## a single N adatom on bare InP(110)
r2SCAN+rVV10 results
remark: the adatom is metastable, as it's lower once it enters or rearranges the surface
d(ad–P), shortest, most stable site: 1.61 Å
adatom z coordinate at its ground-state site, with the clean surface's topmost atom at z = 0: 0.55 Å
Bader partial charge at the energetically preferred site: -1.57 e
magnitude of the Hirshfeld atomic spin population N↑ − N↓ of the adatom at the minimum-energy site: 0.43 μ_B